When Mg$_2$Pd$_3$Sb (space group P$\bar{3}$m1, #164) is calculated with DFT-r2SCAN, the incompressibility is 115 GPa. When the (100) facet of Zr$_3$Zn$_3$C (space group Fd$\bar{3}$m, #227) is calculated with DFT-r2SCAN, the surface energy is 2.10 J/m^2. When Ca$_8$ScIn$_{15}$O$_{32}$ (space group R$\bar{3}$m, #166) is calculated with r²SCANh, the calculated bandgap is 3.51 eV. When AgGe$_2$Sb$_3$ (space group Cc, #9) is calculated with r²SCAN+rVV10, the volumetric mass density is 5.82 g cm⁻³, the E$_{hull}$ (compound itself excluded from the hull) is 143 meV per atom, the energy of cohesion is 3.14 eV/atom and the DOS at the Fermi level is 0.09 per eV per atom. We ran DD-r²SCANH with spin-orbit coupling on GaAl$_2$Te$_3$ (space group C2/m, #12) and found that its calculated bandgap is 2.43 eV. When the (30-1) surface of Cd2Si2SbAs3 (space group C2) is calculated with r²SCAN+rVV10, the surface energy is 0.72 J/m^2. We ran r²SCAN+rVV10 on ordered ZnTe$_{0.5}$Se$_{0.5}$ (space group P$\bar{4}$m2, #115) and found that its area-weighted mean surface energy from the Wulff construction is 0.46 J/m^2, its area fraction of the dominant facet family in the Wulff shape is 67 %, its Wulff shape flatness is 1.01, its elongation of the crystal's equilibrium form is 1, its equilibrium crystal shape (ECS) sphericity Ψ is 0.911 and its formation energy of a 5 nm nanoparticle is -0.560 eV/atom. We ran DFT-r2SCAN on Na$_3$AlAs$_2$ (space group Ibam, #72) and found that its magnetic moment per atom is 0.00 μ_B/atom. When K2NiF4-type Sr$_2$HfO$_4$ is calculated with r²SCAN+rVV10, the magnetic moment per atom is 0.00 μ_B/atom. When the (110) facet of Ta$_5$W$_3$ (space group P4/mmm, #123) is calculated with DFT-r2SCAN, the surface energy is 2.89 J/m^2. When OsGe (space group P213) is calculated with DFT-r2SCAN, the magnetic moment per atom is 0.00 μ_B/atom. When the (11-1) surface of Nd2O2(O2) (space group C2/m) is calculated with DFT-r2SCAN (remark: 4f levels left out), the electron affinity E$_{ea}$ calculated with a semilocal XC functional is 1.56 eV and the ionization energy (IE) calculated with a semilocal XC functional is 5.54 eV. When Th$_2$SiI$_2$ (space group P$\bar{3}$m1, #164) is calculated with vdW-DF3-opt2, the average volume per atom is 33.9 Å^3/atom. We ran r²SCAN (on a learned potential's structures, which DFT didn't relax again where its forces were small, with any size correction from that potential's own relaxations) on zircon-type neodymium orthovanadate (ion: H, by: interstitial, directions: 3) and found that its hydrogen interstitial migration energy for three-dimensional diffusion is 0.535 eV. When the (12$\bar{2}$) facet of C$_6$O$_3$N$_6$ (space group P2$_1$, #4) is calculated with r²SCAN+rVV10, the surface energy is 0.16 J/m^2. When Nb$_2$Si (space group I4/mcm, #140) is calculated with DFT-r2SCAN, the average energy of a set of vacancies is 2.78 eV. We ran DFT-PBEsol on Zr3Zn3N (space group Fd-3m) and found that its formation enthalpy is -0.84 eV/atom. When Sr$_7$MgRu$_8$F$_{48}$ (space group P1, #1) is calculated with DFT-r2SCAN (remark: the magnetic order is undecided), the magnetic moment per atom is 0.06 μ_B/atom. We ran DFT-r2SCAN on the (11$\bar{2}$3) facet of BiGaO$_3$ (space group R3m, #160) and found that its surface energy is 1.00 J/m^2. We ran DFT-r2SCAN on pyrite-type copper diselenide and found that its magnetic moment per atom is 0.00 μ_B/atom. When AgCd$_2$AlTe$_4$ (space group I$\bar{4}$2m, #121) is calculated with a fit to the RPA's screening (on r²SCAN's bands), the inverse range of the dielectric screening is 1.14 Å⁻¹. We ran r²SCAN+D4 on Th$_2$CI$_3$ (space group C2/m, #12) (remark: the magnetic order is undecided) and found that its magnetic moment per atom is 0.04 μ_B/atom. In the lab, ZrO2 (P21/c) shows a refractive index of 2.19 (baddeleyite, mineral, biaxial) and a size of the birefringence of 0.07 (baddeleyite, greatest minus least index). When monoclinic zirconium oxide (gap: HSE06, wavelength: 589, thickness: 500) is calculated with an independent-particle absorption spectrum (r²SCAN, shifted to HSE06's gap), the calculated absorption onset offset E$_{onset}$ − E$_g$ is 0.06 eV, the n(589 nm) is 2.16 and the Δn at 589 nm is 0.087. When Ni$_2$PtSi (space group P4/mbm, #127) is calculated with DFT-r2SCAN, the average volume per atom is 11.9 Å^3/atom.